DFT results

Formula  Space group  Case  Theory  Result
strontium peroxide (SrO2)  Immm, #71  (001) surface, film thickness 9.7 Å  PBEsol  electron affinity 1.60 eV
Sn3Ge2Se10  C2/m, #12  freestanding sheet, 1 ML  HSE06+D3(BJ)  electron affinity 5.41 eV
TiNb2  I4/mmm, #139  (001) surface, film thickness 9.6 Å  PBEsol  calculated band gap 0.00 eV
InAl2Ga2BP6  Cm  -  GFN1-xTB (tight binding)  energy of mixing from InGa4BP6 and InAl4BP6 in the Cm structure -34.17 meV/atom